First-principles data

| formula | symmetry | case | functional | remark | result |
|---|---|---|---|---|---|
| tetragonal TiBaO3 | P4mm | Pt_{Ba} | DFT-r2SCAN | the perfect host is probably unstable at 0 K | shortest Pt–O bond length, q = +6 1.94 Å; magnitude of the Pt displacement from its lattice site for defect charge +6 0.88 Å; shortest Pt–O bond length, q = +5 1.95 Å; magnitude of the Pt displacement from its lattice site for defect charge +5 0.87 Å; shortest Pt–O bond length, q = +1 1.94 Å; magnitude of the Pt displacement from its lattice site for defect charge +1 1.45 Å |
| HfZrO4 | P21 | Pt on Zr's site, an ordered alloy | DFT-r2SCAN | - | shortest Pt–O bond length, q = +3 1.93 Å; magnitude of the Pt displacement from its lattice site for defect charge +3 0.34 Å; shortest Pt–O bond length, q = -2 1.98 Å; magnitude of the Pt displacement from its lattice site for defect charge -2 0.87 Å; shortest Pt–O bond length, q = -4 2.03 Å; magnitude of the Pt displacement from its lattice site for defect charge -4 1.25 Å |